DFT results

Formula & System & Theory & Remark & ¹⁷O NMR quadrupolar coupling parameter C_Q [MHz] \\
\hline
a-InGaZnO₄ obtained at a quenching rate of 3 K ps⁻¹ & O atom (bonded to 2 Ga and 2 Zn; 3.27 Å from the defect) at an O vacancy holding one H (charge -1; as H on metal; the missing O was bonded to 2 In, 1 Ga and 1 Zn; nearest metals In at 1.3 Å, In at 2.1 Å, Ga at 2.3 Å, Zn at 2.7 Å and Ga at 3.4 Å) & LAK on r²SCAN geometries & such values missed their lab check; a learned potential made the glass; metals trap two of the electrons, and in HSE06 such forms are almost never as stable as charge +1 & 2.52 \\